In experiments on ClNa (Fm-3m), the band gap is 8.97 eV. We ran HSE06@PBE on rocksalt ClNa (Fm-3m) and found that its theoretical lowest direct bandgap is 6.513 eV. When K6S4Zn (P6_3mc) (-1.5% uniaxial strain along [11-20]) is calculated with DFT-PBEsol (remark: doubtful), the direction-averaged hole mass mh (harmonic mean) is 1.436 m0.